Computed values

amorphous Ga-Zn oxide (Ga:Zn = 1:1), O atom (bonded to 1 Ga and 2 Zn; 3.06 Å from the defect) at interstitial H (charge -1; as H on metal; nearest metals Zn at 1.7 Å, Zn at 1.7 Å, Zn at 3.2 Å, Ga at 3.3 Å and Ga at 3.3 Å); HSE06 on r2SCAN geometries (remark: such values missed their lab check; a learned potential made the glass; usually not the lowest form at this charge); quadrupole coupling C_Q of ¹⁷O: 5.15 MHz
amorphous multicomponent oxide with In, Ga and Zn cations in a mole ratio of 1:4:1, O atom (bonded to 2 Ga and 1 Zn at 1.81 to 2.09 Å), non-defective cell, melt-quench realization 5; LAK on r2SCAN geometries (remark: such values missed their lab check; a learned potential made the glass); quadrupole coupling C_Q of ¹⁷O: 4.23 MHz
Ta36Si24C40 in amorphous form, melt-quench model; GGA-PBEsol (remark: some light atoms bonded to each other; a learned potential made the glass); typical distance from Si to the nearest Si: 2.47 Å; typical distance from Si to the nearest Ta: 2.60 Å; typical distance from Si to the nearest C: 1.94 Å; typical distance from Ta to the nearest Ta: 2.92 Å; typical distance from Ta to the nearest C: 2.13 Å; typical distance from C to the nearest C: 2.28 Å
Si-rich hydrogenated amorphous silicon nitride (a-SiN:H, 13 at.% H, Si52N56H16 supercell), one He atom; transition-state theory on PBE0-D3(BJ) on r2SCAN+rVV10 geometries (remark: not checked against measurements; the glass is a bond-switching model; uncertain by an order of magnitude or more; a real film may be far more permeable); log10 of the permeability in mol/(m s Pa) (dilute gas, 25 °C, median over 5 cells): -34.6; log10 of the permeability in mol/(m s Pa) (dilute gas, 200 °C, median over 5 cells): -26.8; log10 of the permeability in mol/(m s Pa) (dilute gas, 400 °C, median over 5 cells): -22.8
reaction TaH(NH2)Cp2* → TaHCp2* + NH2* on N-terminated ε-TaN(10-11); rev-vdW-DF2 (remark: this method puts whole depositions too far uphill; an adsorbate's ring lies on the surface, and has nearly left its metal); reaction energy (each species adsorbed separately): -1.23 eV
amorphous oxide of Ga and Zn in the atomic ratio 5:1, O atom (bonded to 3 Ga at 1.86 to 1.97 Å), non-defective cell, melt-quench realization 4; r2SCAN with semicore states (remark: such values missed their lab check; a learned potential made the glass); quadrupole coupling C_Q of ¹⁷O: 5.17 MHz
HF2⁻-mediated scission of the Si–Sb bond in SiF3–SbH2 in water (Si:Sb cluster model), with 3 extra explicit water molecules and 1 M etchant, via an associative route; PBE0-D3(BJ)/SMD//B3LYP-D4 (remark: this method missed its lab check); Gibbs energy of the reactant complex relative to the separated reactants (25 °C): 32.9 kJ/mol; Gibbs energy of the first transition state relative to the separated reactants (Si-F forms, 25 °C): 34.3 kJ/mol; Gibbs energy of the first intermediate relative to the separated reactants (adduct, 25 °C): -5.4 kJ/mol; Gibbs energy of the second transition state relative to the separated reactants (Si-F forms and H transfer, 25 °C): 21.7 kJ/mol; Gibbs energy of the second intermediate relative to the separated reactants (adduct, 25 °C): 1.0 kJ/mol; Gibbs energy of the third intermediate relative to the separated reactants (with the bond broken and a new group on the center, 25 °C): -5.1 kJ/mol
gaseous CrCp, name: (cyclopentadienyl)chromium; binary-encounter-Bethe (BEB) theory on Hartree-Fock orbitals with an ωB97M-V threshold (remark: not checked against measurements); total electron-impact ionization cross section at 50 eV: 15.1 Å²; total electron-impact ionization cross section at 70 eV: 15.9 Å²; total electron-impact ionization cross section at 100 eV: 15.5 Å²; total electron-impact ionization cross section at 200 eV: 12.4 Å²; total electron-impact ionization cross section at 500 eV: 7.46 Å²; total electron-impact ionization cross section at 1000 eV: 4.57 Å²
a Si vacancy near the interface of Al2O3 on 4H-SiC(0001), 4.0 Å into the 4H-SiC from interface 2, the C face, (000-1), of 4H-SiC against Al2O3, at a site bonded to 4 C; HSE06 (remark: one site in one model; shallow levels aren't counted; the defect moves or rebonds away from this site; includes a wider rearrangement of the stack; involves a charge that breaks a bond of the interface's own); stable charge with the Fermi level at the VBM of 4H-SiC: 2 e; stable charge with the Fermi level at the CBM of 4H-SiC: -3 e
alpha-quartz SiO2 (P3_221), F_O–Hf_Si center, M_tot = 0 μ_B at q = +1, M_tot = 1 μ_B at q = 0, metastable state at q = 0; r²SCAN (remark: it has rearranged away from the named sites; one charge is never the lowest (negative U); such energies were too low in their lab check); vertical photoionization energy (electron release from charge 0): 3.08 eV; vertical emission energy if radiative (hole capture at charge 0): 3.53 eV
amorphous oxide of In and Ga in the atomic ratio 1:2, O atom (bonded to 3 In and 1 Ga; 3.56 Å from the defect) at interstitial H (charge -1; as H on metal; nearest metals Ga at 1.7 Å, In at 2.1 Å, Ga at 2.5 Å, Ga at 3.1 Å and Ga at 3.4 Å); HSE06 on r2SCAN geometries (remark: such values missed their lab check; a learned potential made the glass; usually not the lowest form at this charge); quadrupole coupling C_Q of ¹⁷O: -2.23 MHz
zircon (ZrSiO4), point defect H_i, charge 0, spin 1/2, about C1 symmetry, nucleus: Si with 4 O at 1.60 to 1.69 Å, 3.87 Å from the atom with the most spin; PBEsol on HSE06 geometries (remark: this charge is never the stable one; the isotropic part lacks core polarization); isotropic ²⁹Si hyperfine coupling a: -7.04 MHz; axial ²⁹Si hyperfine coupling b (A∥ = a + 2b): -0.23 MHz
HfO2/Si(001) interface, Si vacancy (charge 0; 4.6 Å into the Si from the interface; nearest its centre are Si at 0.6 Å, Si at 2.0 Å and Si at 2.3 Å) in a stack; PBEsol on HSE06 geometries (remark: atoms' shifts narrowly missed their lab check; one small model of the interface; atoms move off their sites; the defect has rebonded away from its first site); initial-state Si 2p binding-energy shift caused by the defect (one atom 4.0 Å from the defect's centre, the 2nd highest in value of 3 sorts there): -0.11 eV; initial-state Si 2p binding-energy shift caused by the defect (one atom 4.0 Å from the defect's centre, the highest in value of 3 sorts there): 0.16 eV
amorphous multicomponent oxide with In, Ga and Zn cations in a mole ratio of 2:1:3, O atom (bonded to 1 In, 1 Ga and 1 Zn; 2.83 Å from the defect) at interstitial H (charge -1; as H on metal; nearest metals In at 1.8 Å, Ga at 1.9 Å, Zn at 2.5 Å, Zn at 3.2 Å and In at 3.3 Å); r²SCAN (remark: not checked against measurements; a learned potential made the glass; usually not the lowest form at this charge; includes a lasting rearrangement of the glass; without the cell's charged background, about 0.2 eV higher per unit of positive charge; with the core hole its sign may differ); initial-state O 1s binding-energy shift (relative to its element's mean in the defect-free film): -0.28 eV; initial-state O 1s binding-energy shift (relative to the same atom without the defect): 0.06 eV
wurtzite Ga0.67Sc0.33N(0001) film sandwiched between Al-terminated NiAl(001) electrodes under short-circuit conditions, N = 8 cation planes, zigzag-chain ordering of the minority cation, NiAl (CsCl type) strained to the film, sharp interfaces, monodomain, planes counted along P; r2SCAN+rVV10 (remark: not checked against measurements); density of states at the Fermi level in cation plane 1: 0.024 per eV per cation; density of states at the Fermi level in cation plane 2: 0.0023 per eV per cation; density of states at the Fermi level in cation plane 3: 0.00055 per eV per cation; density of states at the Fermi level in cation plane 4: 0.00014 per eV per cation; density of states at the Fermi level in cation plane 5: 0.00017 per eV per cation; density of states at the Fermi level in cation plane 6: 0.0011 per eV per cation
reaction MoCp(CO)2* → Mo(CO)2* + (Cp)* on Mo(110) precovered with 11.4 O per nm², simulation cell of 1.75 nm² in the surface plane; optB88-vdW//rev-vdW-DF2 (remark: the same calculation in rev-vdW-DF2 missed its lab check on clean surfaces' barriers; the layer has a lower arrangement that the search missed; the barrier may be far too high, as the path may not begin at the reactant's lowest pose; the surface itself rearranges; the layer rearranges into a higher form than its reference, and a lower one may exist; the saddle is mainly another motion than the bond's breaking; the clean surface's cell may differ in width); energy of the transition state less that on the clean surface, both relative to the gas: 2.76 eV
m-HfO2(-111) surface without adsorbates, band of the antisymmetric N-C stretch of CH3 bonded to N (mixed with the rock of CH3 bonded to N; the higher in wavenumber of 2 such; one mode per cell) at the reacting site after the step SiMe2(NMe2)2 → SiMe2(NMe2)* + NMe2*, lateral cell size 1.3 nm²; GGA-PBEsol (remark: the product may have lower forms); mean length of the stretching bonds: 1.444 Å
polar orthorhombic (space group No. 29) HfO2 with Ca on 3.12% of cation sites, compensating V_O on 1.56% and uncompensated V_O on 3.12% of O sites, zero external stress, one Hf31CaO61 SQS supercell, one domain, index 1 for the long axis and 3 for the polar axis, pointing along P relative to fluorite; GGA-PBEsol (remark: not checked against measurements); piezoelectric constant e33: -1.43 C/m²; piezoelectric constant e31: -1.23 C/m²; piezoelectric constant e32: -1.30 C/m²; piezoelectric constant e15: -0.18 C/m²; piezoelectric constant e24: 0.60 C/m²
gaseous TeBr4, name: tellurium tetrabromide; binary-encounter-Bethe (BEB) theory on G0W0 levels//ωB97X-D3(BJ) (remark: not checked against measurements); total electron-impact ionization cross section at 70 eV: 22.3 Å²; total electron-impact ionization cross section at 100 eV: 20.5 Å²; total electron-impact ionization cross section at 200 eV: 15.1 Å²; total electron-impact ionization cross section at 500 eV: 8.33 Å²; total electron-impact ionization cross section at 1000 eV: 4.92 Å²
aq. reaction producing Si(OH)(CH3)2(CH2CH2CF3) + SiH3(OH) from Si(CH3)2(OSiH3)(CH2CH2CF3) + H2O, 1 M undissociated species in pure water, implicit solvent only; DLPNO-CCSD(T)/CBS//B3LYP-D4 plus ωB97M-V/SMD solvation (remark: checked against only a few measurements); Gibbs energy of reaction at 25 °C: 10.8 kJ/mol
single quintuple layer of Ga2SSe2 in the α-In2Se3 type with Se-Ga-S-Ga-Se atomic sheets from the bottom, in a form with both metals fourfold, on its own relaxed lattice; LDA (remark: not checked against measurements); energy relative to the polar form: 74.57 meV per 5-atom cell
*Mo(HI)(NH)I → *Mo(NH)I + *HI on β-Mo2N(001) (Mo/N-terminated); optB88-vdW//rev-vdW-DF2 (remark: the same calculation in rev-vdW-DF2 missed its lab check; the program warned about an electronic state); activation barrier from the adsorbed reactant: 0.03 eV
monoclinic ZrO2, point defect Sc_Zr, M_tot = 2 μ_B at q = +1, M_tot = 1 μ_B at q = 0, metastable state at q = 0; DD-r2SCAN (remark: the same atoms are lower as another defect; the host also self-traps holes; such values missed their lab check); vertical photoionization energy (hole release from charge +1): 2.11 eV
Si0.5Ge0.5(100)-p(2×2) (clean, asymmetric-dimer model), C atom (bonded to 3 H and Si; one of 3 alike) of intact adsorbed SiMe3Cl, areal coverage of 0.82 per square nanometer; PBEsol ΔSCF on r2SCAN+rVV10 geometries (remark: not checked against measurements; one random arrangement of the alloy; at best metastable, as a reacted form is lower); core-level C 1s binding-energy shift (relative to C bonded to 3 H and Si in gaseous SiMe3Cl): -0.52 eV
amorphous multicomponent oxide with In, Ga and Zn cations in a mole ratio of 3:2:1, In atom (bonded to 5 O at 2.06 to 2.32 Å) (the higher in coupling of 2 such), non-defective cell, melt-quench realization 7; r2SCAN with semicore states (remark: such values missed their lab check, which had only other elements; a learned potential made the glass); quadrupole coupling C_Q of ¹¹⁵In: 497 MHz
+1.5% biaxially strained clean GaN(10-10), reaction Ga(CH3)3(g) → Ga(CH3)2* + CH3* (dissociative adsorption; Ga(CH3)2 goes to the N atom and CH3 to the Ga atom) at two bonded surface atoms (bare Ga and bare N), 1.35 nm² slab cell; r2SCAN+rVV10; zero-point correction to the adsorption energy before reaction: 0.03 eV; zero-point correction to the reaction energy (from the separated reactants to the product): 0.07 eV
reaction H2* → 2 H* on Si-terminated PtSi(011) (axes b < a < c) precovered with 5.1 CH3 per nm², simulation cell of 1.58 nm² in the surface plane; harmonic transition-state theory on rev-vdW-DF2 (remark: this method missed its lab check on clean surfaces' barriers); log10 of the forward rate constant in s⁻¹ (200 °C): 2.4; log10 of the forward rate constant in s⁻¹ (300 °C): 3.6; log10 of the forward rate constant in s⁻¹ (400 °C): 4.5; log10 of the backward rate constant in s⁻¹ (300 °C, per site at unit coverages): 8.0; log10 of the reaction probability per collision from the gas (300 °C, if the layer doesn't block it): -8.1
cubic diamond (C), Mg_C–S_C center, charge +1, spin 1/2, about C3v symmetry, nucleus: Mg with 9 C at 1.82 to 2.24 Å and 1 S at 2.16 Å, part of the defect, 1.82 Å from the atom with the most spin; HSE06 (remark: the isotropic part lacks core polarization); principal ²⁵Mg hyperfine value (smallest in size): -77.2 MHz; principal ²⁵Mg hyperfine value (middle in size): -77.2 MHz; principal ²⁵Mg hyperfine value (largest in size): -77.8 MHz
vitreous TiSi2O6, one Ar atom, energetically preferred site in one glass model, centered 3.26 Å from the nearest atom of the unperturbed network, closest approach Ar–O at 3.33 Å; PBE0-D3(BJ) on r2SCAN+rVV10 geometries (remark: not checked against measurements; a learned potential made the glass; bonds of the glass change); solution energy (from the free gas, negative if bound): -0.13 eV
gas-phase ligand exchange MoCp2Cl2 + AlH3 → MoHCpCl2 + AlH2Cp; PW6B95-D3(BJ)//ωB97X-D3(BJ) (remark: not checked against measurements); transition-state enthalpy at 298 K (relative to the separated reactants, singlet path, step 1 of 2): 68.7 kJ/mol
Ru48Ta12N40 in amorphous form, melt-quenched, static structure; r2SCAN + Kubo-Greenwood on PBEsol geometries (remark: this method missed its lab check on glasses; some light atoms bonded to each other; a learned potential made the glass); residual resistivity: 209 μΩ cm
reaction [Al(CH3)2Cl]2(g) + 1/3 [CuI]3(g) → Cu(s) + Al(CH3)2I(g) + Al(CH3)Cl2(g) + CH3(g); rev-vdW-DF2 (remark: this method missed its lab check, putting depositions too far uphill); electronic reaction energy: 2.29 eV; reaction free energy with each gas at 1 bar (200 °C): 0.86 eV; reaction free energy with each gas at 1 bar (300 °C): 0.59 eV; reaction free energy with each gas at 1 bar (400 °C): 0.33 eV